First-principles data

bixbyite indium oxide, point defect P_O, charge +3, P relaxed off the site, like an interstitial beside a vacancy / DFT-HSE06 / interatomic distance from P to its 3rd nearest In among the neighbours of P and of its original site: 3.47 Å / radial force constant for the 3rd shortest P–In contact (counting In atoms neighbouring P or its unrelaxed site): 0.7 eV/Å² / phosphorus–indium separation for the 4th closest In in the combined coordination environment of P and its unrelaxed site: 3.82 Å / stretching constant k(P–In) for the 4th nearest In among atoms neighboring P or its starting site: 0.5 eV/Å²